Computed values

r2SCAN+U gives CrHfSnO6 in P-31c a density of states effective mass for electrons of 0.87 m_0, a CB effective density of states at 300 K of 2e+19 cm⁻³, an energy distance to the next-lowest conduction band with the same spin orientation of 0.09 eV, a spin splitting between the conduction band edges of 1.98 eV, an effective mass of holes of 3.3 m_0 and a m*_DOS,h of 7.0 m_0. r2SCAN+rVV10 gives AgSbS in Pnma a density of states effective mass for electrons of 1.7 m_0, a CB effective density of states at 300 K of 5.8e+19 cm⁻³, an energy of the next conduction band above the lowest one of 0.00 eV, an effective mass of holes of 0.35 m_0, a m*_DOS,h of 0.45 m_0 and a VB effective density of states at 300 K of 7.6e+18 cm⁻³. r²SCAN gives Y(SeO3)Cl in Pnma a density of states effective mass for electrons of 13 m_0, a CB effective density of states at 300 K of 1.2e+21 cm⁻³, an energy of the next conduction band above the lowest one of 0.00 eV, an effective mass of holes of 4.3 m_0, a m*_DOS,h of 7.4 m_0 and a VB effective density of states at 300 K of 5.1e+20 cm⁻³. r2SCAN+rVV10 predicts that Cs4BiSbCl12 in I4_1/amd has a density of states effective mass for electrons of 9.6 m_0, a CB effective density of states at 300 K of 7.4e+20 cm⁻³, an energy of the next conduction band above the lowest one of 0.00 eV, an effective mass of holes of 2.3 m_0, a m*_DOS,h of 2.3 m_0 and a VB effective density of states at 300 K of 8.6e+19 cm⁻³. r2SCAN+rVV10 gives Cs4Pa3PuS12 in Im-3m a density of states effective mass for electrons of 8.7 m_0, a CB effective density of states at 300 K of 6.4e+20 cm⁻³, an energy distance to the next-lowest conduction band with the same spin orientation of 0.00 eV, an effective mass of holes of 0.75 m_0, a m*_DOS,h of 3.2 m_0 and a VB effective density of states at 300 K of 1.4e+20 cm⁻³. r2SCAN+rVV10 gives Cs4B9Se9 in P-1 a density of states effective mass for electrons of 4.3 m_0, a CB effective density of states at 300 K of 2.2e+20 cm⁻³, an energy of the next conduction band above the lowest one of 0.01 eV, an effective mass of holes of 1.7 m_0, a m*_DOS,h of 1.8 m_0 and a VB effective density of states at 300 K of 6.1e+19 cm⁻³. r2SCAN+rVV10 predicts that C5H5CoN2S2 in P2_1/c has a density of states effective mass for electrons of 8.6 m_0, a CB effective density of states at 300 K of 6.4e+20 cm⁻³, an energy of the next conduction band above the lowest one of 0.00 eV, an effective mass of holes of 6.8 m_0, a m*_DOS,h of 7.8 m_0 and a VB effective density of states at 300 K of 5.5e+20 cm⁻³. r²SCAN predicts that K2NpW3O12 in R-3m has a density of states effective mass for electrons of 0.91 m_0, a CB effective density of states at 300 K of 2.2e+19 cm⁻³, an energy distance to the next-lowest conduction band with the same spin orientation of 0.02 eV, an effective mass of holes of 4.1 m_0, a m*_DOS,h of 4.1 m_0 and a VB effective density of states at 300 K of 2e+20 cm⁻³. r²SCAN gives CoSbS in Pca21 a density of states effective mass for electrons of 3.7 m_0, a CB effective density of states at 300 K of 1.8e+20 cm⁻³, an energy of the next conduction band above the lowest one of 0.00 eV, an effective mass of holes of 0.71 m_0, a m*_DOS,h of 2.2 m_0 and a VB effective density of states at 300 K of 8.3e+19 cm⁻³. r2SCAN+rVV10 gives CsTiSe3 in P-1 a density of states effective mass for electrons of 3.4 m_0, a CB effective density of states at 300 K of 1.6e+20 cm⁻³, an energy of the next conduction band above the lowest one of 0.22 eV, an effective mass of holes of 1.2 m_0, a m*_DOS,h of 1.6 m_0 and a VB effective density of states at 300 K of 5.1e+19 cm⁻³. r²SCAN gives Ba2PbB6O12 in R-3c a density of states effective mass for electrons of 3.7 m_0, a CB effective density of states at 300 K of 1.8e+20 cm⁻³, an energy of the next conduction band above the lowest one of 0.11 eV, an effective mass of holes of 3.4 m_0, a m*_DOS,h of 3.0 m_0 and a VB effective density of states at 300 K of 1.3e+20 cm⁻³. r2SCAN+rVV10 gives KAuThSe3 in Cmcm a density of states effective mass for electrons of 0.33 m_0, a CB effective density of states at 300 K of 4.9e+18 cm⁻³, an energy of the next conduction band above the lowest one of 0.31 eV, an effective mass of holes of 0.85 m_0, a m*_DOS,h of 1.7 m_0 and a VB effective density of states at 300 K of 5.4e+19 cm⁻³. r2SCAN+rVV10 gives (NO2)BiF6 in Cmmm a density of states effective mass for electrons of 0.95 m_0, a CB effective density of states at 300 K of 2.3e+19 cm⁻³, an energy of the next conduction band above the lowest one of 0.70 eV, an effective mass of holes of 6.1 m_0, a m*_DOS,h of 9.6 m_0 and a VB effective density of states at 300 K of 7.5e+20 cm⁻³. r2SCAN+rVV10 predicts that KLaUS4 in Imma has a density of states effective mass for electrons of 5.1 m_0, a CB effective density of states at 300 K of 2.9e+20 cm⁻³, an energy distance to the next-lowest conduction band with the same spin orientation of 0.00 eV, an effective mass of holes of 3.7 m_0, a m*_DOS,h of 5.1 m_0 and a VB effective density of states at 300 K of 2.9e+20 cm⁻³. r²SCAN gives LiAg3O2 in Ibam a density of states effective mass for electrons of 1.1 m_0, a CB effective density of states at 300 K of 3.1e+19 cm⁻³, an energy of the next conduction band above the lowest one of 0.60 eV, an effective mass of holes of 0.71 m_0, a m*_DOS,h of 0.91 m_0 and a VB effective density of states at 300 K of 2.2e+19 cm⁻³. r²SCAN gives Ba2NiH6 in Cmce a density of states effective mass for electrons of 1.5 m_0, a CB effective density of states at 300 K of 4.5e+19 cm⁻³, an energy of the next conduction band above the lowest one of 0.00 eV, an effective mass of holes of 1.5 m_0, a m*_DOS,h of 16 m_0 and a VB effective density of states at 300 K of 1.6e+21 cm⁻³. r2SCAN+U+rVV10 predicts that K2VBr2Cl4 in I4/m has a density of states effective mass for electrons of 2.0 m_0, a CB effective density of states at 300 K of 7.1e+19 cm⁻³, an energy distance to the next-lowest conduction band with the same spin orientation of 0.00 eV, a spin splitting between the conduction band edges of 0.84 eV, an effective mass of holes of 3.2 m_0 and a m*_DOS,h of 2.0 m_0. r²SCAN predicts that Pb4LuSb3O13 in R3m has a density of states effective mass for electrons of 0.34 m_0, a CB effective density of states at 300 K of 5e+18 cm⁻³, an energy of the next conduction band above the lowest one of 1.42 eV, an effective mass of holes of 3.1 m_0, a m*_DOS,h of 11 m_0 and a VB effective density of states at 300 K of 8.7e+20 cm⁻³. r2SCAN+rVV10 gives Tl2CdNpS4 in P2/m a density of states effective mass for electrons of 9.1 m_0, a CB effective density of states at 300 K of 6.8e+20 cm⁻³, an energy distance to the next-lowest conduction band with the same spin orientation of 0.00 eV, an effective mass of holes of 0.82 m_0, a m*_DOS,h of 1.3 m_0 and a VB effective density of states at 300 K of 3.5e+19 cm⁻³. r²SCAN gives LiSr2CuAs2 in P-6m2 a density of states effective mass for electrons of 0.94 m_0, a CB effective density of states at 300 K of 2.3e+19 cm⁻³, an energy of the next conduction band above the lowest one of 0.07 eV, an effective mass of holes of 0.30 m_0, a m*_DOS,h of 0.57 m_0 and a VB effective density of states at 300 K of 1.1e+19 cm⁻³. r2SCAN+rVV10 gives ordered Cs1.5Rb0.5MoS4 in P-3m1 a density of states effective mass for electrons of 3.7 m_0, a CB effective density of states at 300 K of 1.8e+20 cm⁻³, an energy of the next conduction band above the lowest one of 0.11 eV, an effective mass of holes of 3.0 m_0, a m*_DOS,h of 8.0 m_0 and a VB effective density of states at 300 K of 5.6e+20 cm⁻³. r2SCAN+U gives CrTi3Sn2(PO4)6 in R3 a density of states effective mass for electrons of 16 m_0, a CB effective density of states at 300 K of 1.6e+21 cm⁻³, an energy distance to the next-lowest conduction band with the same spin orientation of 0.19 eV, a spin splitting between the conduction band edges of 0.26 eV, a m*_DOS,h of 17 m_0 and a VB effective density of states at 300 K of 1.8e+21 cm⁻³. r²SCAN predicts that Rb4Cd2PbSn in Amm2 has a density of states effective mass for electrons of 0.64 m_0, a CB effective density of states at 300 K of 1.3e+19 cm⁻³, an energy of the next conduction band above the lowest one of 0.31 eV, an effective mass of holes of 1.1 m_0, a m*_DOS,h of 1.3 m_0 and a VB effective density of states at 300 K of 3.8e+19 cm⁻³. r2SCAN+rVV10 gives NpBr3Cl in Pmma a density of states effective mass for electrons of 12 m_0, a CB effective density of states at 300 K of 1e+21 cm⁻³, an energy distance to the next-lowest conduction band with the same spin orientation of 0.00 eV, an effective mass of holes of 7.9 m_0, a m*_DOS,h of 6.3 m_0 and a VB effective density of states at 300 K of 4e+20 cm⁻³. r2SCAN+rVV10 predicts that Rb3CrPu2Se6 in C2/m has a density of states effective mass for electrons of 3.8 m_0, a CB effective density of states at 300 K of 1.9e+20 cm⁻³, an energy distance to the next-lowest conduction band with the same spin orientation of 0.00 eV, a spin splitting between the conduction band edges of 1.04 eV, an effective mass of holes of 0.76 m_0 and a m*_DOS,h of 0.74 m_0. r²SCAN predicts that RbNaMgP2O7 in Pna2_1 has a density of states effective mass for electrons of 0.54 m_0, a CB effective density of states at 300 K of 1e+19 cm⁻³, an energy of the next conduction band above the lowest one of 0.54 eV, an effective mass of holes of 4.0 m_0, a m*_DOS,h of 8.3 m_0 and a VB effective density of states at 300 K of 6e+20 cm⁻³. r2SCAN+U+rVV10 predicts that ordered Hf0.5Ti0.5Cl3 in P-31c has a density of states effective mass for electrons of 8.3 m_0, a CB effective density of states at 300 K of 6e+20 cm⁻³, an energy distance to the next-lowest conduction band with the same spin orientation of 0.00 eV, an effective mass of holes of 24 m_0, a m*_DOS,h of 18 m_0 and a VB effective density of states at 300 K of 1.9e+21 cm⁻³. r²SCAN gives Rb2IrAgH6 in P-3m1 a density of states effective mass for electrons of 1.9 m_0, a CB effective density of states at 300 K of 6.6e+19 cm⁻³, an energy of the next conduction band above the lowest one of 0.57 eV, an effective mass of holes of 12 m_0, a m*_DOS,h of 29 m_0 and a VB effective density of states at 300 K of 3.8e+21 cm⁻³. r2SCAN+rVV10 gives C18H20CdN6O8 in P-1 a density of states effective mass for electrons of 8.8 m_0, a CB effective density of states at 300 K of 6.6e+20 cm⁻³, an energy of the next conduction band above the lowest one of 0.28 eV, an effective mass of holes of 6.3 m_0, a m*_DOS,h of 7.7 m_0 and a VB effective density of states at 300 K of 5.4e+20 cm⁻³. r2SCAN+U gives Cs6Ni5F16 in Cmce a density of states effective mass for electrons of 19 m_0, a CB effective density of states at 300 K of 2.1e+21 cm⁻³, an energy distance to the next-lowest conduction band with the same spin orientation of 0.01 eV, a m*_DOS,h of 15 m_0, a VB effective density of states at 300 K of 1.4e+21 cm⁻³ and a valence-band separation E_v1 − E_v2 within the VBM spin channel of 0.00 eV. r2SCAN+rVV10 gives Cs2PtPo2 in Immm a density of states effective mass for electrons of 1.7 m_0, a CB effective density of states at 300 K of 5.5e+19 cm⁻³, an energy of the next conduction band above the lowest one of 1.75 eV, an effective mass of holes of 1.0 m_0, a m*_DOS,h of 1.2 m_0 and a VB effective density of states at 300 K of 3.2e+19 cm⁻³. r²SCAN gives Na2ZnAlF7 in Imma a density of states effective mass for electrons of 0.56 m_0, a CB effective density of states at 300 K of 1e+19 cm⁻³, an energy of the next conduction band above the lowest one of 3.40 eV, an effective mass of holes of 3.2 m_0, a m*_DOS,h of 3.6 m_0 and a VB effective density of states at 300 K of 1.7e+20 cm⁻³.